DFT results

Q: What does LDA give for a (100) slab of RuCo2 intermetallic (~9 Å thick ({10-12} of the parent hexagonal lattice), outermost Co replaced by Ir)?
A: The work function φ is 5.17 eV.

Task: estimate the r2SCAN result for C substituting for H in fluorite-type LuH2 [Fm-3m] (1 in 16).
Answer: unit cell dimension a 5.072 angstrom, average of the 4 shortest interatomic distances from the doping site 2.188 angstrom and ΔV_atom/V_atom 4.164 %

Q: What does HSE06 give for a (11-20)-oriented surface of GaAlPSb [P3m1, trigonal] (16.4 Å thin film)?
A: The VBM depth below vacuum is 4.94 eV.

Q: What does HSE06 give for the (11-20) surface of CaGa2As2 [R-3m] (8.1 Å film)?
A: The computed lowest direct band-gap energy E_dir is 0.740 eV.